Simulation summary

At the r2SCAN ΔSCF on r2SCAN+rVV10 geometries level, a C atom (in a molecule with no bond to the surface; bonded to 3 H and C; one of 3 alike) of intact adsorbed NEt3 on hydroxylated α-cristobalite SiO2(101) (single silanols, 4.9 OH/nm²) (adsorbate coverage of 0.61 per nm²) (remark: not checked against measurements) shows a core-level C 1s binding-energy shift (relative to C bonded to 3 H and C in gaseous NEt3) of 0.03 eV, an initial-state part of the C 1s shift (relative to C bonded to 3 H and C in gaseous NEt3) of 0.75 eV and a final-state (screening) part of the C 1s shift (relative to C bonded to 3 H and C in gaseous NEt3) of -0.72 eV.

According to PBEsol ΔSCF on r2SCAN+rVV10 geometries, a C atom (bonded to O and Ru, and to 3 Mo of the surface; one of 3 alike) of intact adsorbed tricarbonyl(2,3-dimethylbutadiene)ruthenium on clean Mo(110) surface (adsorbate coverage of 0.89 per nm²) (remark: not checked against measurements; at best metastable, as a reacted form is lower) has a core-level C 1s binding-energy shift (relative to C bonded to O and Ru in gaseous Ru(dmbd)(CO)3, after adding the adsorbate-free surface's work function) of -3.28 eV.

According to PBEsol ΔSCF on r2SCAN+rVV10 geometries, a C atom (bonded to 2 C and N) of intact adsorbed aniline on surface-hydroxylated m-HfO2(-111) (2.3 OH_t and 2.3 OH_br per nm²) (adsorbate coverage of 0.76 per nm²) (remark: not checked against measurements) has a core-level C 1s binding-energy shift (relative to C bonded to N and 2 C in gaseous aniline) of -0.31 eV.

At the PBEsol ΔSCF on r2SCAN+rVV10 geometries level, a C atom (in C4H10Al; bonded to 3 H and C; one of 2 alike) of the adsorbed product of the step Si-H* + AlEt3 → Si-AlEt2* + C2H6 on 2×1-reconstructed Si(100) slab with both atoms of every dimer singly H-terminated (adsorbate coverage of 0.85 per nm²) (remark: not checked against measurements; the product may have lower forms) shows a core-level C 1s binding-energy shift (relative to C bonded to 3 H and C in gaseous AlEt3) of -0.88 eV.